{"formula": "Li2YbGeO2S2", "sg": "No. 5", "xc": "DFT-r2SCAN", "average volume per atom [Å³/atom]": 16}
{"formula": "ordered Na1.5Li0.5MnO3", "sg": "No. 12", "xc": "r2SCAN+U", "effective mass of electrons [m₀]": 3.30}
{"formula": "HfNiCuSi2", "sg": "No. 119", "xc": "DFT-r2SCAN", "R at λ = 450 nm [%]": 47, "R at λ = 550 nm [%]": 49, "R at λ = 633 nm [%]": 51, "R at λ = 650 nm [%]": 51}
{"formula": "Rb3CaMn2Cl9", "sg": "No. 164", "xc": "r2SCAN+U+rVV10", "formation energy from the elements [eV per atom]": -2.1}
{"formula": "FrGdCdSe3", "sg": "No. 63", "xc": "r2SCAN+rVV10", "hole effective mass along the a axis [m₀]": 0.45, "effective mass of holes in the c direction [m₀]": 1.8, "hole effective mass along the b axis [m₀]": 3.8}
{"formula": "MoO(AsO4)", "sg": "P4/n", "xc": "r2SCAN+U+rVV10", "electron effective mass in the ab plane [m₀]": 9.3, "effective electron mass in the c direction [m₀]": 3.2}
{"formula": "YMgPt2Zn2", "sg": "No. 164", "xc": "DFT-r2SCAN", "R at λ = 450 nm [%]": 46, "R at λ = 550 nm [%]": 63, "R at λ = 633 nm [%]": 61, "R at λ = 650 nm [%]": 61}
{"formula": "SrYIr4", "sg": "F-43m", "xc": "DFT-r2SCAN", "elastic modulus c11 [GPa]": 255, "elastic modulus c12 [GPa]": 152, "elastic modulus c44 [GPa]": 73.2}